compound  system  functional  remark  result
isolated neutral Xe–Xe atom pair  lowest state found, impact parameter b = 0, vs. E_cm  scalar-relativistic LDA  the same calculation in r2SCAN missed its lab check on noble gases' repulsion below 80 eV  turning-point distance for a collision energy of 1 eV 2.903 Å; turning-point distance for a collision energy of 3 eV 2.572 Å; turning-point distance for a collision energy of 10 eV 2.168 Å; turning-point distance for a collision energy of 30 eV 1.780 Å; turning-point distance for a collision energy of 100 eV 1.367 Å; turning-point distance for a collision energy of 300 eV 1.042 Å
isolated neutral P–Br diatomic system  lowest state found, impact parameter b = 0, vs. E_cm  scalar-relativistic r2SCAN  not checked against measurements  turning-point distance for a collision energy of 1000 eV 0.511 Å; turning-point distance for a collision energy of 3000 eV 0.3357 Å